First-principles data

- CaMn$_2$Cm$_2$Ti$_2$O$_{12}$ (P1): r²SCAN+U shifted to the HSE06 gap long-wavelength refractive index 2.39, high-frequency relative permittivity 5.70, RI at 589 nm 2.51, static electronic birefringence 0.041, birefringence value (Δn) at λ = 589 nm 0.048, Abbe number V$_d$ 14
- RbNaCa2Cl6 (R3): r²SCAN+rVV10 shifted to the HSE06 gap long-wavelength refractive index 1.62, high-frequency relative permittivity 2.64, RI at 589 nm 1.64, static electronic birefringence 0.006, birefringence value (Δn) at λ = 589 nm 0.006, Abbe number V$_d$ 46
- I$_6$In$_2$TlU (R3): r²SCAN+U shifted to the HSE06 gap long-wavelength refractive index 2.15, high-frequency relative permittivity 4.60, RI at 589 nm 2.29, static electronic birefringence 0.035, birefringence value (Δn) at λ = 589 nm 0.047, Abbe number V$_d$ 8.9
- Np2O2Se (P-3m1): r²SCAN shifted to the HSE06 gap long-wavelength refractive index 2.68, high-frequency relative permittivity 7.18, RI at 589 nm 3.48, static electronic birefringence 0.074, birefringence value (Δn) at λ = 589 nm 0.574, direct absorption edge (α = 1 μm⁻¹) 2.01 eV
- O$_3$PbZr (P2$_1$/c): r²SCAN shifted to the HSE06 gap long-wavelength refractive index 2.27, high-frequency relative permittivity 5.14, RI at 589 nm 2.35, static electronic birefringence 0.091, birefringence value (Δn) at λ = 589 nm 0.102, Abbe number V$_d$ 21; vs observed: O3PbZr (Pbam): refractive index 2.18 (at 589 nm, middle principal value), electronic permittivity 4.8
- RbNaSnF6 (Pbcn): r²SCAN shifted to the HSE06 gap long-wavelength refractive index 1.40, high-frequency relative permittivity 1.97, RI at 589 nm 1.41, static electronic birefringence 0.003, birefringence value (Δn) at λ = 589 nm 0.003, Abbe number V$_d$ 94
- F$_6$FeFrV (Imma): r²SCAN+U shifted to the HSE06 gap long-wavelength refractive index 1.56, high-frequency relative permittivity 2.43, RI at 589 nm 1.58, static electronic birefringence 0.033, birefringence value (Δn) at λ = 589 nm 0.038, direct absorption edge (α = 1 μm⁻¹) 2.36 eV
- CuO$_6$Ta$_2$ (Pmmm): r²SCAN shifted to the HSE06 gap long-wavelength refractive index 2.15, high-frequency relative permittivity 4.61, RI at 589 nm 2.21, static electronic birefringence 0.053, birefringence value (Δn) at λ = 589 nm 0.059, Abbe number V$_d$ 26
- UH₂Te (Pmmn, No. 59): r²SCAN shifted to the HSE06 gap long-wavelength refractive index 3.66, high-frequency relative permittivity 13.4, RI at 589 nm 3.69, static electronic birefringence 0.397, birefringence value (Δn) at λ = 589 nm 0.437, direct absorption edge (α = 1 μm⁻¹) 1.22 eV
- C$_{10}$H$_8$CoN$_2$O$_6$V$_2$ (P-1): r²SCAN+rVV10 shifted to the HSE06 gap long-wavelength refractive index 1.91, high-frequency relative permittivity 3.65, RI at 589 nm 1.98, static electronic birefringence 0.207, birefringence value (Δn) at λ = 589 nm 0.224, Abbe number V$_d$ 16
- LiFe2Br6 (C2/c): r²SCAN+U+rVV10 shifted to the HSE06 gap long-wavelength refractive index 1.98, high-frequency relative permittivity 3.92, static electronic birefringence 0.176, birefringence value (Δn) at λ = 589 nm 1.893, direct absorption edge (α = 1 μm⁻¹) 1.96 eV, calculated E$_{onset}$ − E$_g$ 0.01 eV
- Ag2HfF6 (P-62m): r²SCAN shifted to the HSE06 gap long-wavelength refractive index 1.70, high-frequency relative permittivity 2.88, RI at 589 nm 1.71, static electronic birefringence 0.004, birefringence value (Δn) at λ = 589 nm 0.005, Abbe number V$_d$ 64
- Au$_2$CuPS$_4$ (P1): r²SCAN shifted to the HSE06 gap long-wavelength refractive index 2.81, high-frequency relative permittivity 7.90, RI at 589 nm 3.13, static electronic birefringence 0.201, birefringence value (Δn) at λ = 589 nm 0.195, direct absorption edge (α = 1 μm⁻¹) 2.38 eV
- InKO$_7$P$_2$ (P2$_1$/c): r²SCAN shifted to the HSE06 gap long-wavelength refractive index 1.58, high-frequency relative permittivity 2.49, RI at 589 nm 1.59, static electronic birefringence 0.010, birefringence value (Δn) at λ = 589 nm 0.011, Abbe number V$_d$ 74
- Li4HoEr3S8 (R-3m): r²SCAN shifted to the HSE06 gap long-wavelength refractive index 2.32, high-frequency relative permittivity 5.40, RI at 589 nm 2.44, static electronic birefringence 0.095, birefringence value (Δn) at λ = 589 nm 0.118, Abbe number V$_d$ 16
- CrP$_2$RbS$_3$Se$_4$ (C2): r²SCAN+rVV10 shifted to the HSE06 gap long-wavelength refractive index 2.42, high-frequency relative permittivity 5.85, RI at 589 nm 2.62, static electronic birefringence 0.165, birefringence value (Δn) at λ = 589 nm 0.238, direct absorption edge (α = 1 μm⁻¹) 2.70 eV
- Br$_6$NbRb (F-43m): r²SCAN+rVV10 shifted to the HSE06 gap long-wavelength refractive index 2.15, high-frequency relative permittivity 4.64, RI at 589 nm 2.50, direct absorption edge (α = 1 μm⁻¹) 2.33 eV, calculated E$_{onset}$ − E$_g$ 0.13 eV, direct absorption edge (α = 10 μm⁻¹) 2.69 eV
- Cu$_3$OPSe$_3$ (Cm): r²SCAN shifted to the HSE06 gap long-wavelength refractive index 2.83, high-frequency relative permittivity 7.99, RI at 589 nm 3.22, static electronic birefringence 0.298, birefringence value (Δn) at λ = 589 nm 0.247, direct absorption edge (α = 1 μm⁻¹) 1.69 eV
- CoMnO$_6$Sc$_2$ (P2$_1$/c): r²SCAN+U shifted to the HSE06 gap long-wavelength refractive index 2.37, high-frequency relative permittivity 5.60, RI at 589 nm 2.52, static electronic birefringence 0.101, birefringence value (Δn) at λ = 589 nm 0.134, Abbe number V$_d$ 9.6
- BiCl$_3$ (Pnma): r²SCAN shifted to the HSE06 gap + SOC long-wavelength refractive index 2.25, high-frequency relative permittivity 5.04, RI at 589 nm 2.37, static electronic birefringence 0.081, birefringence value (Δn) at λ = 589 nm 0.102, Abbe number V$_d$ 13
- Ca2NiPaO6 (C2/m): r²SCAN+U shifted to the HSE06 gap long-wavelength refractive index 2.19, high-frequency relative permittivity 4.78, RI at 589 nm 2.33, static electronic birefringence 0.191, birefringence value (Δn) at λ = 589 nm 0.289, direct absorption edge (α = 1 μm⁻¹) 2.51 eV
- CdGaSbO₅ (C2/c, No. 15): r²SCAN shifted to the HSE06 gap long-wavelength refractive index 1.90, high-frequency relative permittivity 3.60, RI at 589 nm 1.94, static electronic birefringence 0.043, birefringence value (Δn) at λ = 589 nm 0.042, Abbe number V$_d$ 32
- BiIn$_2$S$_6$Sc (P2$_1$/m): r²SCAN+rVV10 shifted to the HSE06 gap long-wavelength refractive index 2.70, high-frequency relative permittivity 7.30, RI at 589 nm 2.96, static electronic birefringence 0.130, birefringence value (Δn) at λ = 589 nm 0.164, direct absorption edge (α = 1 μm⁻¹) 2.75 eV
- As$_6$K$_3$PaU$_2$ (C2/m): r²SCAN+rVV10 shifted to the HSE06 gap long-wavelength refractive index 3.19, high-frequency relative permittivity 10.2, RI at 589 nm 3.67, static electronic birefringence 0.854, birefringence value (Δn) at λ = 589 nm 1.124, direct absorption edge (α = 1 μm⁻¹) 1.50 eV